Task: estimate the HISS result for TaAgZnIn (No. 99) (remark: without LO-TO splitting).
Answer: ω_max(Γ) 201 cm-1

Task: estimate the PET-OMat-S+D3(BJ) (machine-learned potential) result for Ga5P2As2Sb (No. 160) (pressure: 1.5 GPa) (remark: without LO-TO splitting).
Answer: ω_max(Γ) 368 cm-1

Task: estimate the PET-OMat-S (machine-learned potential) result for CdHgMg4S6 (No. 156) (remark: without LO-TO splitting).
Answer: ω_max(Γ) 375 cm-1

Q: What does PET-OMAD-S (machine-learned potential) give for HfPtCuZn (No. 216) (remark: without LO-TO splitting)?
A: The ω_max(Γ) is 163 cm-1.

Task: estimate the PET-OMAD-S (machine-learned potential) result for Sn3Ge2C (No. 119) (-2% uniaxial strain parallel to [001]) (remark: without LO-TO splitting).
Answer: ω_max(Γ) 446 cm-1

Q: What does PBEsol give for KNaAu2Te2 (P-3m1) (remark: without LO-TO splitting)?
A: The ω_max(Γ) is 143 cm-1.

Task: estimate the MACE-MPA-0 (machine-learned potential) result for SrRuCoAs2 (I-4m2) (remark: without LO-TO splitting).
Answer: ω_max(Γ) 267 cm-1

Task: estimate the PET-OMat-S (machine-learned potential) result for Lu6TeS12 (No. 148) (remark: without LO-TO splitting).
Answer: ω_max(Γ) 326 cm-1

Q: What does HSE06 give for Mg2CoSn (P63/mmc) (-1% uniaxial strain along [11-20]) (remark: without LO-TO splitting)?
A: The ω_max(Γ) is 296 cm-1.

Task: estimate the r²SCAN result for Cs2K2Mg4SbAs3 (I4mm) (-0.75% biaxial strain in the (001) plane) (remark: without LO-TO splitting).
Answer: ω_max(Γ) 319 cm-1

Q: What does PBEsol give for Ta2Mo5 (No. 139) (remark: without LO-TO splitting)?
A: The ω_max(Γ) is 266 cm-1.

Q: What does r²SCAN give for Sc2HfCu (P4/mmm) (remark: without LO-TO splitting)?
A: The ω_max(Γ) is 189 cm-1.

Q: What does MACE-MPA-0 (machine-learned potential) give for MnCo2Zn4 (No. 166) (remark: without LO-TO splitting)?
A: The ω_max(Γ) is 236 cm-1.

Task: estimate the r²SCAN result for Li4HF3 (No. 221) ([110], [001] shear strain component = +0.75%) (remark: without LO-TO splitting).
Answer: ω_max(Γ) 985 cm-1

Task: estimate the PBEsol result for CuZn2Al (I-4m2) (remark: without LO-TO splitting).
Answer: ω_max(Γ) 264 cm-1

Task: estimate the r²SCAN result for In6PAs3Sb2 (No. 115) (remark: without LO-TO splitting).
Answer: ω_max(Γ) 290 cm-1